With r2SCAN+U, we obtain for an A-phase VO2(001) slab (P4/ncc, no. 130) (VO2 termination above VO2, from the bulk band edges) an electron affinity of 4.48 eV. With HSE06 hybrid DFT, we obtain for a SrRh2F11(110) slab (I4/mcm, no. 140) (4 F termination above Rh2F3 (out of Rh2F4) and 4 F, from the bulk band edges) an electron affinity of 8.60 eV. Calculations on a SiAsTe3(10-17) slab (R-3, no. 148) (Te termination above Te (out of SiTe), Si (out of SiTe), As, Te and Te, from the bulk band edges) with r2SCAN+rVV10 yield an electron affinity of 4.12 eV. Calculations on the (010) surface of SrLaMnTaO6 (Pc) (ending in O over O and SrO, from the bulk band edges) with r2SCAN+U yield an electron affinity of 1.95 eV. Calculations on a Mg4MnO5(31-2) slab (C2/m, no. 12) (Mg4MnO5 termination above Mg4MnO5, from the bulk band edges) with HSE06 hybrid DFT yield an electron affinity of 0.18 eV. With r2SCAN meta-GGA, we obtain for the (001) surface of Ruddlesden-Popper Sr2TiO4 (I4/mmm) (ending in O over Sr, from the bulk band edges) an electron affinity of 1.65 eV. With HSE06 hybrid DFT, we obtain for a Ba3Zr2MoO9(100) slab (C2/m, no. 12) (half a layer of O termination above BaZrO, from the bulk band edges) an electron affinity of 3.65 eV. With r2SCAN+rVV10, we obtain for a BaMn2Bi2(001) slab (I4/mmm, no. 139) (half a layer of Ba termination above Bi, from the bulk band edges) an electron affinity of 1.45 eV. Calculations on a LiSrN(001) slab (P42/mmc, no. 131) (half a layer of LiN termination above Sr, from the bulk band edges) with r2SCAN meta-GGA yield an electron affinity of 1.49 eV. With HSE06 hybrid DFT, we obtain for the (100) surface of Ag2W2O7 (P-1) (ending in O over O and O, from the bulk band edges) an electron affinity of 4.49 eV. With HSE06 hybrid DFT, we obtain for the (1-11) surface of Ag2Mo2O7 (P-1) (ending in O over Ag, from the bulk band edges) an electron affinity of 3.86 eV. Calculations on a ZnPdF6(01-12) slab (R-3, no. 148) (F termination above 2 F, from the bulk band edges) with HSE06 hybrid DFT yield an electron affinity of 7.17 eV. Calculations on an orthorhombic BaZn2As2(101) slab (As termination above Zn, from the bulk band edges) with HSE06 hybrid DFT yield an electron affinity of 3.52 eV. With r2SCAN meta-GGA, we obtain for the (111) surface of Cu2ScO4 (C2/c) (ending in Cu over 2 O, from the bulk band edges) an electron affinity of 5.33 eV. With HSE06 hybrid DFT, we obtain for the (10-14) surface of Tl2Zr3OF12 (R-3m) (ending in half a plane of F over half a plane of F and F, from the bulk band edges) an electron affinity of 2.66 eV. With HSE06 hybrid DFT, we obtain for a Mg2Al2Se5(0001) slab (P-3m1, no. 164) (Se termination above Al, from the bulk band edges) an electron affinity of 3.28 eV.